Computed values

Compound  Space group  Case  Theory  Remark  Result
trigonal Al₂In₂S₅Te  P3₁  -  DFT-HSE06  -  formation energy -0.87 eV per atom
B1 beryllium oxide  -  -  DFT-HSE06  -  complexity factor of the electrons in HSE06 5; electron mass in HSE06, in the lightest direction 0.44 mₑ; electron mass in HSE06, in the heaviest direction 0.44 mₑ; assured complexity factor of the electrons in HSE06 5; assured density-of-states mass of the electrons in HSE06 1.27 mₑ; least vertical distance from the electrons' band to the next, near its edge, in HSE06, up to 5 eV 4.42 eV
monoclinic La₁₁Nb₄O₂₈Tl  Pm  -  DFT-HSE06  -  net magnetic moment 0.00 μB per atom
monoclinic MoO₆W(102̄)  P2₁  -  r²SCAN+U  -  surface energy 0.43 J/m²
ScTi3N4  Cmmm  (201) surface  DFT-r2SCAN  -  work function 2.50 eV
orthorhombic As₃KSi₃  Pbam  -  DFT-r2SCAN  -  calculated band gap 1.68 eV
tetragonal HfN₁₂Y₁₀  I4mm  -  DFT-r2SCAN  -  volume 14.1 Å³ per atom
NaLuF4  P3  -  DFT-r2SCAN  -  shear modulus 48 GPa; Young's modulus 123 GPa
Li2VO3(OH)  P21  -  DFT-HSE06  -  calculated band gap 5.37 eV
trigonal Ba₆F₆OSe₂  P3̄1m  -  DFT-HSE06  -  calculated band gap 4.33 eV
monoclinic BiCuMo₆O₂₄Sc₂  P2₁  -  DFT-r2SCAN  the magnetic order is undecided  largest atomic moment 1.07 μB; magnetisation 0.04 T; lead of parallel spins over the best other order 0.0 meV per magnetic atom
hexagonal LiMgSb(0001)  P6₃mc  -  r²SCAN+rVV10  may be polar  surface energy 0.64 J/m²
tetragonal F₆NiPb₂  I4/mmm  -  r²SCAN+U+rVV10  -  calculated least direct gap 4.40 eV
monoclinic BGa₇N₈(001)  Cm  -  the study of adsorption in HSE06+D4 (starting from r²SCAN's structures)  on one of two sides that nearly tie  adsorption energy of H by HSE06+D4 -0.88 eV
W3B2S9  P-62m  -  HSE06+D3  -  calculated least direct gap 1.27 eV; calculated band gap with spin-orbit coupling 1.04 eV; density 6.04 g/cm³; energy above competing phases 43 meV/atom
Mg16Al13  I-43m  (310) surface  DFT-r2SCAN  -  surface energy 0.82 J/m²
orthorhombic Cs₂GeSb₂  Ibam  -  DFT-r2SCAN  -  formation energy -0.47 eV per atom
orthorhombic silicon diselenide  Ibam  -  DFT-r2SCAN  -  net magnetic moment 0.00 μB per atom
rhombohedral MnSiTe₃  R3̄  -  DFT-r2SCAN  -  volume 29.6 Å³ per atom
Zr(TeO3)2  P21  -  DD-r²SCANH with spin-orbit coupling  -  calculated band gap 6.23 eV
Sc4SeS4  I4/m  (110) surface  DFT-r2SCAN  -  adsorption energy of whole H2 in r2SCAN -0.25 eV
Zr3Sn2C2  R-3m  -  DFT-r2SCAN  -  energy above competing phases 77 meV/atom
tetragonal N₅Pa₄Te₃(001)  P4/nmm  -  DFT-r2SCAN  -  work function 5.96 eV
hexagonal Hf₄N₃Zn  P6₃/mmc  -  DFT-r2SCAN  -  shear modulus 116 GPa; Young's modulus 291 GPa